Computed values

trigonal Bi2ReO6Cl in P-3m1, trigonal was studied in r²SCAN+rVV10, where its total magnetic moment per atom equals 0.00 μB/atom.
Within r²SCAN+U, orthorhombic Cs2AgNiF6 in Pmc2_1, orthorhombic is found to have a total magnetic moment per atom of 0.00 μB/atom.
triclinic NbTe2Br6 in P-1, triclinic was studied in DFT-r2SCAN, where its total magnetic moment per atom equals 0.00 μB/atom.
Within r²SCAN+rVV10, hexagonal FeN3O3Cl in P6_3mc, hexagonal is found to have a total magnetic moment per atom of 0.00 μB/atom.